DFT results

Crystal; System; Method; Remark; Ir 4f7/2 BE (vs. EF, one-point calibration to experiment) [eV]; ΔEB(Ir 4f7/2) relative to the substrate line [eV]
bare Ir(111); "surface Ir atom (bonded to 9 Ir, and to Cl and W of the adsorbate; 0.1 Å above the adsorbate-free surface's top heavy atom) beside the adsorbed product of the step WCl5 → WCl4* + Cl*, coverage 0.98 per nm²"; PBEsol ΔSCF on r²SCAN+rVV10 geometries; "its lab check passed, but had no case like this; the product may have lower forms"; 60.54; -0.27